DFT-r2SCAN run on trigonal Gd2V2O2Se3 (space group P3m1) finished: calculated density = 6.90 g/cm^3, formation energy with respect to competing phases = 11 meV per atom, atomisation energy per atom = 5.72 eV atom⁻¹
DFT-r2SCAN run on Ru3Al (space group P63/mmc), (0001) surface finished: E_vac − E_F = 4.79 eV